Calculations on a Ga dangling bond (backed by three N) with added OH near the interface of HfO2 on GaN(0001) (0.7 Å into the GaN from its (0001) gallium-face interface with HfO₂ (interface 1)) with HISS (remark: one site in one model; shallow levels aren't counted; a lower structure may be missing; the passivant also bonds to other atoms; its depth differs with its charge) yield a lowest-energy charge state over the entire GaN bandgap of 0.00 e.